DFT results

Mg2ZnO3 (P-3m1, #164), under biaxial strain of -1% in the (11-20) plane by rigid-ion Morse (force field) => energy relative to the unstrained cell 2.111 meV/atom, mean in-plane stress, positive in tension -3.671 GPa
HfZrTi2N4 (Pmmm), -2.4% biaxial strain in the (100) plane by SevenNet-l3i5 (machine-learned potential) => energy relative to the unstrained cell 19.97 meV/atom, mean in-plane stress, positive in tension -12.55 GPa
B4As3Sb (Cm), -3% biaxial strain in the (001) plane by PET-MAD-S 1.6 (machine-learned potential) => energy relative to the unstrained cell 25.14 meV/atom, mean in-plane stress, positive in tension -9.638 GPa
Cd3SeTe2 (P3m1, #156), uniaxial strain ε = -3.6% along [0001] by vdW-DF2 => energy relative to the unstrained cell 5.483 meV/atom, uniaxial stress, positive in tension -1.244 GPa
HfTi5N6 (C2/m, #12), ε_biax = +1.6% in the (010) plane, all other strains zero by GFN1-xTB (tight binding) => energy relative to the unstrained cell 7.849 meV/atom, mean in-plane stress, positive in tension 7.590 GPa
GeS (germanium monosulfide), sheet, uniaxially strained in-plane by -1.2%, normal to a shortest lattice vector by PBEsol => energy relative to the unstrained cell 0.222 meV/atom, uniaxial stress, positive in tension -0.172 N/m
Mn6RuPdN2 (P4/mmm, #123), under biaxial strain of +0.75% in the (001) plane by SevenNet-0 (machine-learned potential) => energy relative to the unstrained cell 0.436 meV/atom, mean in-plane stress, positive in tension 0.749 GPa
ordered GaP0.25As0.25Sb0.5 (Cm, #8), under biaxial strain of -1.6% in the (001) plane by optB88-vdW => energy relative to the unstrained cell 4.510 meV/atom, mean in-plane stress, positive in tension -1.743 GPa
ordered W0.75Mo0.25S1.75Se0.25 (P3m1, #156), under biaxial strain of +1% in the (0001) plane by MACE-MPA-0+D3(BJ) (machine-learned potential) => energy relative to the unstrained cell 3.328 meV/atom, mean in-plane stress, positive in tension 2.888 GPa
Al2PCl2Br (P2/m, #10), [001]–[010] shear strain: +4.5% by LDA => energy relative to the unstrained cell 1.904 meV/atom, shear stress 0.543 GPa
ordered AlAs0.4Sb0.6 (I-4m2, #119), under biaxial strain of +0.5% in the (001) plane by PBEsol => energy relative to the unstrained cell 0.345 meV/atom, mean in-plane stress, positive in tension 0.436 GPa
2H-copper aluminum oxide (P6_3/mmc, #194), under biaxial strain of -1.2% in the (0001) plane by PBEsol+D3(BJ) => energy relative to the unstrained cell 3.263 meV/atom, mean in-plane stress, positive in tension -4.599 GPa
InY2AlN4 (P-4m2), +1% uniaxial strain along [100] by r²SCAN => energy relative to the unstrained cell 0.484 meV/atom, uniaxial stress, positive in tension 1.060 GPa
BaTiO3 (Amm2), +1% uniaxial strain along [010] by rigid-ion Morse (force field) (remark: doubtful) => energy relative to the unstrained cell 0.870 meV/atom, uniaxial stress, positive in tension 2.208 GPa
NbWS2Te2, sheet, ε_biax = -1% in plane by PET-MAD-S 1.6 (machine-learned potential) => energy relative to the unstrained cell 2.492 meV/atom, mean in-plane stress, positive in tension -1.205 N/m
Mg2SnGeO6 (R3), +2% uniaxial strain along [11-20], other dimensions held by rigid-ion Morse (force field) => energy relative to the unstrained cell 4.302 meV/atom, uniaxial stress, positive in tension 6.275 GPa